{"compound": "low-density amorphous InGaZnO4 (5.24 g/cm³)", "system": "O atom (bonded to 1 In and 2 Ga; 3.07 Å from the defect) at an O vacancy (charge +2; the missing O was bonded to 2 In and 1 Ga; nearest metals In at 2.4 Å, Ga at 2.5 Å, In at 2.6 Å, Ga at 3.2 Å and In at 3.4 Å)", "method": "HSE06 on r²SCAN geometries", "remark": "such values missed their lab check; a learned potential made the glass", "¹⁷O quadrupolar coupling constant C_Q [MHz]": 5.19}